Simulation summary

Calculations on a neutral silicon monovacancy (V(Si)) (site 2 of 4) in Sr4Zn2AlSi5 in P-6m2 (supercell size: 36 atoms, reference: pure elements) with PET-MAD-S 1.6 (machine-learned potential) yield an E_form of -0.06 eV.
With optPBE-vdW, we obtain for a neutral palladium antisite on the selenium site (Pd(Se)) (next to 4 Ni) in PdNi5Se8 in I-4m2 (supercell size: 28 atoms, reference: pure elements) (remark: doubtful: it includes the strain energy of another functional's geometry) an E_form of 1.41 eV.
Calculations on a neutral Y-on-Pt antisite in YPt2Al3 in P-3m1 (54-atom cell, from the pure elements) with DFT-HSE06 (remark: doubtful: it includes the strain energy of another functional's geometry) yield an E_form of 3.62 eV.
With GAM, we obtain for a neutral P vacancy in Al5NP4 in I-4 (30-atom cell, from the pure elements) an E_form of 3.71 eV.
With DFT-PBEsol, we obtain for a neutral cobalt monovacancy (V(Co)) (next to 4 Co and 8 Pt) in Co3Pt5 in Cmmm (32-atom simulation cell, Co-rich chemical potentials) an E_form of 1.56 eV.
Calculations on a neutral molybdenum antisite on the selenium site (Mo(Se)) (site 1 of 4) in TaMoS2Se2 in P3m1 (supercell size: 36 atoms, reference: pure elements) with rVV10 yield an E_form of 4.34 eV.
Calculations on a neutral sulfur monovacancy (V(S)) (4-fold site) in CdSn2S3 in Imm2 (supercell size: 30 atoms, reference: pure elements) with r²SCAN+rVV10 yield an E_form of 2.57 eV.
Calculations on a neutral tellurium antisite on the sulfur site (Te(S)) in Cd3ZnSTe3 in Amm2 (supercell size: 32 atoms, reference: pure elements) with PET-MAD-S 1.6+D3(BJ) (machine-learned potential) yield an E_form of 0.16 eV.
With DFT (LDA), we obtain for a neutral He interstitial in YRuGa5 in P4/mmm (28-atom cell, from the pure elements) an E_form of 0.91 eV.
With DFT-PBEsol, we obtain for a neutral scandium antisite on the rhodium site (Sc(Rh)) in MgScRhPt in F-43m (supercell size: 32 atoms, reference: pure elements) an E_form of 1.57 eV.
Calculations on a neutral Nb-on-Zr antisite (site 2 of 2) in Zr2Ti2NbN5 in R3m (40-atom cell, from the pure elements) with DFT-r2SCAN yield an E_form of 1.25 eV.
Calculations on a neutral bromine monovacancy (V(Br)) (site 3 of 3) in Li2TlMnBr6 in P-1 (supercell size: 30 atoms, reference: pure elements) with DFT-PBEsol yield an E_form of 1.04 eV.
Calculations on a neutral aluminum monovacancy (V(Al)) in Al2Se5 in C2/m (42-atom simulation cell, Se-rich chemical potentials) with HSE06+D3(BJ) (remark: doubtful: it includes the strain energy of another functional's geometry) yield an E_form of 2.81 eV.
Calculations on a neutral zinc monovacancy (V(Zn)) (site 2 of 2) in NiCu7Zn4 in P-1 (supercell size: 24 atoms, reference: pure elements) with DFT-PBEsol yield an E_form of 1.36 eV.
With SevenNet-l3i5 (machine-learned potential), we obtain for neutral fluorine in an interstitial position (F(i)) in In3AlAs2Sb2 in Amm2 (supercell size: 32 atoms, reference: pure elements) an E_form of -3.41 eV.
Calculations on a neutral Ga interstitial in Zr2GaN in P63/mmc (32-atom cell, from the pure elements) with mBEEF (remark: doubtful: it includes the strain energy of another functional's geometry) yield an E_form of -0.36 eV.